DFT results

shorted ferroelectric capacitor with P4mm PbTiO$_3$(001) meeting the terminal Ni plane of NiAl(001) at both interfaces, 16 cation planes thick, TiO$_2$ bottom and PbO top terminations, NiAl electrodes in the CsCl structure coherently strained to the film, atomically sharp monodomain model by r2SCAN+rVV10 (remark: not checked against measurements) -> energy difference between polarization states (up minus down) -0.60 J m⁻²
(001)-oriented polar orthorhombic Hf$_{0.5}$Zr$_{0.5}$O$_2$ (space group Pca2_1) between short-circuited oxygen-terminated RuO$_2$(100) electrodes, 8 cation planes thick, ordered alloy, rutile RuO2 strained to fit the film, abrupt single-domain model, polarization counted from cubic fluorite, with 1 O added for each outermost cation at its top interface by PBEsol on r2SCAN+rVV10 geometries (remark: not checked against measurements; an energy is sensitive to spin) -> energy difference between polarization states (up minus down) -0.92 J m⁻²
a shorted capacitor of polar (Pca21) Hf0.5Zr0.5O2 (001) between Ta-ended TaN(111) electrodes, 8 cation planes thick, ordered alloy, rock-salt TaN strained to fit the film, abrupt single-domain model, polarization counted from cubic fluorite, with 1/2 O removed for each outermost cation at its top interface by PBEsol with a finer k-mesh on r2SCAN+rVV10 geometries (remark: not checked against measurements; an electrode reconstructed) -> energy difference between polarization states (up minus down) 0.12 J m⁻²